First-principles data

Q: What does AM05 give for a neutral missing Ag atom (site 2 of 3) in MgAg2 in C2/m (36-atom cell, Ag-rich growth conditions) (remark: doubtful: it includes the strain energy of another functional's geometry)?
A: The defect formation enthalpy ΔHf is 1.30 eV.

Q: What does PET-OMat-S (machine-learned potential) give for the (010) surface of marcasite-type FeP2 in Pnnm (8.4 Å film)?
A: The surface energy is 1.67 J/m².

Task: estimate the r2SCAN result for the (110) chalcopyrite copper indium telluride surface (6.7-Å-thick slab).
Answer: valence band maximum below the vacuum level 4.99 eV

Task: estimate the PBE0@PBE result for a freestanding sheet of ordered Hf0.5Zr0.5S2 in C2/m (2-layer-thick film).
Answer: valence band maximum below the vacuum level 7.22 eV

Q: What does r2SCAN0 give for the (11-20) indium nitride surface (9.0-Å-thick slab)?
A: The valence band maximum below the vacuum level is 6.37 eV.

Q: What does HSE06 give for the (010) ordered Hf0.5Zr0.5O2 surface in P21/m (3.6-Å-thick slab)?
A: The electron affinity χ is 1.95 eV.

Q: What does PBEsol give for a neutral missing Si atom in ordered Sn0.25Ge0.625Si0.125 in R3m (32-atom supercell)?
A: The D(E) averaged from about 0.4 eV below to about 0.4 eV above EF is 0.202 states/eV per atom.

Q: What does BLYP give for Sr3CaHg2Sn2 in P-4m2?
A: The V/N is 33.7 A^3/atom.